DFT results

compound	space group	system	method	remark	result
MgCo3O4 (100) surface	C2/m	film 14.3 angstroms in thickness	DFT-PBEsol	not the ground state; doubtful	density of states within about 0.2 eV of the Fermi level 0.754 states/eV per atom; spin polarisation near the Fermi level -94.12 %
Ag4WO4	I4/mmm	-	DFT-PBEsol	-	electron effective mass 0.29 m_e
α-Ga4GeO8	-	Sn at the Ga position (Sn_Ga) (6-fold site), 1 in every 8 substituted	DFT (r2SCAN)	-	substitution energy 2.59 eV
ordered Ge0.5Si0.5O2	C2	-	DFT-PBE	-	density 2.659 g/cm³; mean distance to the nearest neighbour 1.684 Å; lattice constant a 12.67 Å; lattice constant b 5.097 Å; lattice constant c 8.736 Å; β of the conventional cell 133.1 °